First-principles data

formula  space group  case  method  volume [Å³ per atom]
Hg2SSe  Cm  (001) biaxial strain, ε = +2.4%  r2SCAN+rVV10  27.8
Zr2CN  P3m1  -  PET-OMAD-S (machine-learned potential)  12.3